DFT results

Formula  Symmetry  System  Theory  Remark  WF [eV]
WRh  -  (110) film, about 8 Å thick ({100} on the underlying cubic axes)  PBEsol  -  4.74
Ni3Rh (111)  Pm-3m, no. 221  6.2 Å slab  HSEsol  doubtful  4.40